Simulation summary

the gas-phase dissociative ionization e⁻ + ZnH(OEt) → ZnH + OEt⁺ (rearranged) + 2 e⁻ by B2GP-PLYP-D3(BJ)//ωB97X-D3(BJ) (remark: not checked against measurements) → thermochemical threshold energy at 0 K 10.04 eV
gas-phase dissociative electron attachment e⁻ + ZnMe(OSiH3) → Zn(OSiH3) + CH3⁻ by CCSD(T)//ωB97X-D3(BJ) (remark: not checked against measurements) → thermochemical threshold energy at 0 K 3.30 eV
dissociative electron attachment to gas-phase Mo(C$_2$H$_4$) giving Mo⁻ + C$_2$H$_4$ by ωB97M-V//ωB97X-D3(BJ) (remark: not checked against measurements) → thermochemical threshold energy at 0 K 0.09 eV
gas-phase dissociative electron attachment e⁻ + GeF4(OMe2) → GeF3(OMe2) + F⁻ by B2GP-PLYP-D3(BJ)//ωB97X-D3(BJ) (remark: not checked against measurements) → thermochemical threshold energy at 0 K 1.90 eV
dissociative electron ionisation of an isolated SnF$_2$Cl molecule giving neutral SnFCl, F⁺ and 2 outgoing electrons by r²SCAN-D4//ωB97X-D3(BJ) (remark: not checked against measurements) → thermochemical threshold energy at 0 K 20.46 eV
gas-phase dissociative electron attachment e⁻ + AcOEt → CH3CH2OCO⁻ + CH3, parent molecule: ethyl acetate by r²SCAN-D4//ωB97X-D3(BJ) (remark: not checked against measurements) → thermochemical threshold energy at 0 K 2.58 eV
gas-phase reaction e + OsS → S⁺ + Os + 2e by ωB97M-V//ωB97X-D3(BJ) (remark: not checked against measurements; includes a large, rough spin-orbit shift) → thermochemical threshold energy at 0 K 14.25 eV
the gas-phase dissociative ionization e⁻ + AlMe3(C2H4) → AlMe2(C2H4)⁺ + CH3 + 2 e⁻ by B2GP-PLYP-D3(BJ)//ωB97X-D3(BJ) (remark: not checked against measurements) → thermochemical threshold energy at 0 K 8.84 eV